Computed values

Crystal  Symmetry  Case  Theory  Remark  Result
diamond-cubic Ge  Fd-3m  C on Ge's site next to N on Ge's site, at the measured lattice, charge 0, spin 1/2, about C3v symmetry, nucleus: Ge with 4 Ge at 2.44 to 2.47 Å, 3.54 Å from the atom with the most spin, mean of 3 alike  r2SCAN on HSE06 geometries  -  net spin on the atom (in its Voronoi cell) 0.042 electrons
a bilayer of GaSe-type Ga2SSe (S-Ga-Ga-Se from the bottom) on SnS2 with its upper layer shifted 1/6 of the cell's long diagonal from AbC CbbC stacking  -  sites lettered from the bottom, anions in capitals, strained to a common lattice, AbC AccA is at 1/3  r2SCAN+rVV10  not checked against measurements  energy relative to AbC AccA stacking 44.28 meV per unit cell; interlayer spacing between the facing atomic planes 3.507 Å; electrostatic potential step (vacuum above minus below) 239.4 mV
α-cristobalite SiO2(101) with a single-silanol density of 4.9 nm⁻²  -  band of the O-H stretch of OH bonded to Si (one mode per cell) at the reacting site before the step O-SiMe3* + Al2Me6 → O-Al2Me5* + SiMe4 (earlier: SiMe3(NMe2) binds at O-H and loses NMe2 as HNMe2), supercell cross-section 1.6 nm²  PBEsol  not checked against measurements  infrared intensity (per cell, field normal to the surface) 1.7 km/mol
Rh(111) with 1.0 F per nm² on its terrace  -  etch step *RhF3 + *F → RhF4(g) (the Rh is an adatom, and takes F from the terrace), 0.99 nm² cell  r2SCAN+rVV10  not checked against measurements; r2SCAN+rVV10's magnetism here may be an artefact; the open-shell product is less sure  desorption energy of the gaseous product 4.30 eV; desorption energy of the gaseous product (from its lowest adsorbed form found) 4.53 eV
amorphous Ga-Zn oxide (Ga:Zn = 1:5)  -  O atom (neighbours Ga at 1.85 Å (which has 4 O), Zn at 1.91 Å (4 O), Zn at 1.98 Å (3 O); 2.44 Å from the defect) at an O vacancy (charge 0; the missing O was bonded to 1 Ga and 3 Zn; nearest metals Zn at 1.3 Å, Zn at 1.6 Å, Zn at 1.8 Å, Ga at 2.3 Å and Zn at 3.3 Å), 1 eV broadening, energy scale calibrated to ZnO's measured peak  LAK with a full core hole on r2SCAN geometries  not checked against measurements; a learned potential made the glass  peak cross-section of the O K-edge absorption (1st of 3 peaks) 1.12 Mb; peak cross-section of the O K-edge absorption (2nd of 3 peaks) 0.44 Mb; peak cross-section of the O K-edge absorption (3rd of 3 peaks) 0.41 Mb
B interstitial at the coincidence-lattice interface between NiAl(110) and Ru(0001)  -  one solute atom per 0.93 nm², with Ru strained -0.2% and -2.2% to fit a 8:15 surface-cell match at 30° rotation  PBEsol  the same calculation in r2SCAN missed its lab check; an idealized interface, with no sites tried inside the Ru; the conductor would break within itself first  Rice-Wang change in the work of separation per solute atom (negative if embrittling) (solute on the Ru fracture surface) 0.30 eV
amorphous-phase InGaZnO4  -  reaction Zn-O + HCl → Zn-Cl + H-O of one molecule with one Zn-O bond, one site picked for a low TS, d(Zn–O) = 1.92 Å, CN(attacked Zn) = 4 O, CN(leaving O) = 2 Ga + 1 Zn, angles to the bond at O = 122°, 123°  r2SCAN+rVV10  a learned potential made the glass; other bonds change too; the molecule falls apart with no barrier; the attacked bond doesn't fully break; the energy may include a settling of the glass  zero-point correction to the reaction energy (from the free gas and the empty glass) 0.12 eV
aqueous H2O2 with F⁻ oxidizing the Ge-Ge bond of the germanium model cluster GeH(OH)2-GeH3  -  3 extra explicit H2O, preassociated etchant at 1 mol/L, multistep oxidation  PBE0-D3(BJ)/SMD//B3LYP-D4  this method missed its lab check; the change with temperature is unreliable; ωB97M-V's barriers for Ge and SiGe are far above those from measured etch rates  log10 of the Eyring rate per bond in s⁻¹ (80 °C, 1 mol/L of preassociated etchant) -5.0
amorphous In2O3  -  O atom (bonded to 4 In; 3.86 Å from the defect) at an O vacancy (charge +2; the missing O was bonded to 4 In; nearest metals In at 2.2 Å, In at 2.6 Å, In at 2.7 Å, In at 2.8 Å and In at 3.6 Å)  HSE06 on r2SCAN geometries  such values missed their lab check; a learned potential made the glass; includes a lasting rearrangement of the glass  quadrupole coupling C_Q of ¹⁷O -2.08 MHz
BN  F-43m  Mg on B's site, in its lowest form at each charge  DD-r2SCAN  not checked against measurements  relaxation volume (charge 0) 9.9 Å³; slope of the formation energy with tensile biaxial strain in the (001) plane (charge 0) -398 meV/%; slope of the formation energy with tensile strain under uniaxial stress along [110] (charge 0, minimum over orientations) -218 meV/%; slope of the formation energy with tensile strain under uniaxial stress along [110] (charge 0, maximum over orientations) -184 meV/%
MgZnO2 in space group Pmc2₁ with 3.12% In substitution on the Mg sublattice, 6.6×10²⁰ cm⁻³  -  ordered alloy phase, periodic dopants in the neutral charge state, lattice vectors of the r2SCAN-relaxed undoped host  r2SCAN  not checked against measurements  mean linear lattice strain if the cell were freed 0.248 %; lattice strain along a if the cell were freed 0.240 %; lattice strain along b if the cell were freed 0.212 %; lattice strain along c if the cell were freed 0.292 %; linear lattice strain per dopant density 3.75 Å³; calculated change in the band gap from the dopants' lattice strain alone -0.024 eV
TS1 (aqueous Ge–Si cleavage by OH⁻, Ge(SiH3)(OH)2-SiH3 cluster model of SiGe)  -  no further explicit waters, etchant at 1 mol/L, associative path; at this point: Ge-O forms and H transfer  ωB97M-V/SMD//B3LYP-D4  -  Ge-Si Wiberg bond order (bond to the leaving group) 0.93; intrinsic atomic orbital charge on the central Ge 0.87 e; intrinsic atomic orbital charge on the leaving Si 0.39 e; Ge-O Wiberg bond order (forming bond) 0.10
otherwise H-terminated Si(111)  -  band of the symmetric Ge-H stretch of GeH3 bonded to Si (2 modes per cell) at the reacting site after the step Ge2H6(g) → GeH3* + GeH3* (at two neighbouring top atoms (bare Si and bare Si)), supercell cross-section 1.2 nm²  PBEsol  the product may have lower forms  mean length of the stretching bonds 1.537 Å
clean (010) face of orthorhombic NiSi (Pnma, shortest axis b)  -  intact adsorbed BuSH, adsorbate coverage of 0.89 per nm²  r2SCAN on r2SCAN+rVV10 geometries  the thin slab distorts; the surface is metastable, as it has a lower form; at best metastable, as a reacted form is lower  work function with the adsorbate 3.93 eV
Ta2AlC  P63/mmc  Mg on Ta's site  RPBE on r2SCAN geometries  not checked against measurements  solution energy (against bulk Mg and bulk Ta) 1.51 eV
HfO2(-111) (monoclinic, hydroxylated, 2.3 terminal OH nm⁻² + 2.3 bridging OH nm⁻²)  -  surface Hf atom (bonded to 6 O, and to O of the adsorbate; 1.9 Å below the adsorbate-free surface's top heavy atom; one of 2 alike) beside the adsorbed product of the step Cr(CO)6 → Cr(CO)5* + CO, adsorbate coverage of 0.76 per nm²  PBEsol ΔSCF on r2SCAN+rVV10 geometries  its lab check passed, but had no case like this; the product may have lower forms; less sure, as electrons probably drifted into a level that the hole pulls down; less sure for a transition metal in a compound  core-level Hf 4f7/2 binding-energy shift (relative to the substrate's own line) 0.16 eV
gas-phase protolysis Co(Me-amd)2 + HCl → Co(Me-amd)Cl + HMe-amd  -  HMe-amd: N,N'-dimethylacetamidine, Me-amd: N,N'-dimethylacetamidinate  ωB97X-D3(BJ)  -  Co-N distance (reacting bond in the first reactant) 2.03 Å; Co-N Mayer bond order (reacting bond in the first reactant) 1.08; Hirshfeld charge on the Co in the first reactant 0.37 e; H-Cl distance (reacting bond in the second reactant) 1.28 Å; H-Cl Mayer bond order (reacting bond in the second reactant) 0.99
the reaction Al(N(CH3)2)* + H* → Al* + HN(CH3)2* on Al/Cu-terminated η2-CuAl(001) (axes b < c < a)  -  -  optB88-vdW//rev-vdW-DF2  this method puts whole depositions too far uphill  reaction energy (each species adsorbed separately) 0.29 eV
amorphous In-Ga oxide (In:Ga = 3:1)  -  O atom (bonded to 3 In; 2.75 Å from the defect) at an O vacancy holding two H (charge 0; as two H on metals; the missing O was bonded to 4 In; nearest metals In at 2.2 Å, In at 2.2 Å, In at 2.2 Å, In at 2.4 Å and In at 3.7 Å)  r2SCAN  not checked against measurements; a learned potential made the glass; with the core hole its sign may differ  initial-state O 1s binding-energy shift (relative to its element's mean in the defect-free film) -0.32 eV; initial-state O 1s binding-energy shift (relative to the same atom without the defect) 0.10 eV
aqueous half-reaction [VOF(OH)2] + 2 H2O + H⁺ + e⁻ ⇌ [VOF(OH)(H2O)3]  -  -  ωB97M-V/C-PCM//B3LYP-D4 with no outer waters  the same calculation in ωB97M-V/SMD missed its lab check  standard reduction potential vs SHE 0.59 V
amorphous In-Ga-Zn oxide (In:Ga:Zn = 2:1:3)  -  O atom (bonded to 1 In, 1 Ga and 1 Zn; 3.35 Å from the defect) at an O vacancy holding one H (charge +1; as H on metal; the missing O was bonded to 1 In and 2 Zn; nearest metals Zn at 1.8 Å, In at 2.0 Å, Zn at 2.6 Å, Zn at 3.4 Å and Zn at 3.4 Å)  r2SCAN  not checked against measurements; a learned potential made the glass; without the cell's charged background, about 0.2 eV higher per unit of positive charge; with the core hole its sign may differ  initial-state O 1s binding-energy shift (relative to its element's mean in the defect-free film) 0.11 eV; initial-state O 1s binding-energy shift (relative to the same atom without the defect) 0.05 eV
reaction HfCp2(NH)Cl* → HfCp2NCl* + H* on Hf/N-terminated HfN(100)  -  -  harmonic transition-state theory on optB88-vdW//rev-vdW-DF2  the same calculation in rev-vdW-DF2 missed its lab check on barriers; the barrier may be too low, as DFT didn't follow the whole path; the barrier may be far too high, as the path may not begin at the reactant's lowest pose  log10 of the forward rate constant in s⁻¹ (200 °C) -3.9; log10 of the forward rate constant in s⁻¹ (300 °C) -0.9; log10 of the forward rate constant in s⁻¹ (400 °C) 1.1; log10 of the backward rate constant in s⁻¹ (300 °C, per site at unit coverages) -1.6
the aqueous cleavage of the Si-O bond of Si(CH3)(OH)2-OSiH3 (a cluster model of a low-k organosilicate) by H3PO4  -  no further explicit waters, etchant at 1 mol/L, direct path with no adduct  r2SCAN-D4/SMD//B3LYP-D4  this method missed its lab check  Gibbs energy of the reactant complex relative to the separated reactants (25 °C) 4.5 kJ/mol; Gibbs energy of the transition state relative to the separated reactants (Si-O forms, Si-O breaks and H transfer, 25 °C) 97.7 kJ/mol; Gibbs energy of the product complex relative to the separated reactants (25 °C) 13.8 kJ/mol
dissociation of adsorbed HCl into adsorbed Cl and H on Ni(111)  -  -  rev-vdW-DF2  this method missed its lab check; the path may rise further; only an estimate, as no saddle converged  activation barrier from the adsorbed reactant 0.06 eV; energy of the transition state relative to the gas-phase reactant -0.17 eV
Mo diffusion along the Σ7 (21-30)[0001] symmetric tilt grain boundary in hcp Ru  -  -  PBEsol  the same calculation in r2SCAN missed its lab check  segregation energy from its most stable site in bulk Ru (negative if bound) -0.47 eV
gaseous FeOBr  -  name: bromooxoiron  binary-encounter-Bethe (BEB) theory on G0W0 levels//ωB97X-D3(BJ)  not checked against measurements  peak total electron-impact ionization cross section 8.89 Å²; electron energy at the peak of the ionization cross section 82 eV
an extra Ta atom in hydrogenated amorphous silicon nitride (SiN:H) with 20% H  -  mean over cells' lowest sites  r2SCAN+rVV10 on r2SCAN geometries  not checked against measurements; the glass is a bond-switching model  transition level above valence band (+2/+1) 0.55 eV; transition level above valence band (+1/0) 2.15 eV
amorphous Al2SiO5  -  reaction Al-O + HCl → Al-Cl + H-O of one molecule with one Al-O bond, at one 1.91 Å bond picked as typical, with the attacked Al bonded to 6 O, and the leaving O to 3 Al at angles of 95° and 164° to the bond  r2SCAN+rVV10  this method missed its lab check on reaction energies; a learned potential made the glass; other bonds change too; the search is unsure in glasses with a metal; the molecule falls apart with no barrier  free energy of reaction (each gas at 1 bar, 25 °C) 1.53 eV; free energy of reaction (each gas at 1 bar, 400 °C) 2.16 eV; free energy of reaction (each gas at 1 bar, 900 °C) 2.98 eV
H-decorated N_Si near the (001) Si–Si4O5N2 interface  -  depth in Si = 3.9 Å, relative to interface 1  r2SCAN  one site in one model; not checked against measurements  binding energy (positive if bound) relative to interstitial H 5.5 Å into the Si (Fermi level at the VBM of Si) 1.77 eV; binding energy (positive if bound) relative to interstitial H 5.5 Å into the Si (Fermi level at mid-gap of Si) 2.15 eV; binding energy (positive if bound) relative to interstitial H 5.5 Å into the Si (Fermi level at the CBM of Si) 2.14 eV
gaseous PMe(tBu)  -  name: (tert-butyl)(methyl)phosphorus  ωB97M-V//ωB97X-D3(BJ)  not checked against measurements  adiabatic ionization energy 7.17 eV
parallel bilayer of CdI2-type ZnBr2 on SnSe2 in AbC AbC stacking  -  stacking listed bottom to top, anions in uppercase, layers strained to a common in-plane lattice constant  r2SCAN+rVV10  not checked against measurements  interlayer spacing between the facing atomic planes 3.261 Å; electrostatic potential step (vacuum above minus below) 94.2 mV; interlayer breathing mode of rigid layers 26.6 cm-1; electron transfer from the lower layer to the upper -2.61 ×10¹² cm⁻²
amorphous Si2N2O with 1.7 NH2, 3.4 OH and 3.4 NH per nm²  -  etch step (*NH)(*O)SiF2 + HCl(g) → (*NH)SiClF2 + *OH (HCl breaking the Si-O back bond; once the site has reacted with 1 HF), at the Si that starts bonded to F at 1.58, F at 1.60, O at 1.62 and N at 1.68 Å, whose 1.62 Å bond breaks, 1.18 nm² cell  r2SCAN+rVV10  this method missed its lab check on barriers; a higher saddle may lie on the way; its edge-sharing tetrahedra may be unusually reactive; one patch of a glass that a learned potential made; one site of one small amorphous model; the saddle covers only a later part of the step; the saddle covers only part of the step; the surface is metastable, as it has a lower form  reverse barrier 0.91 eV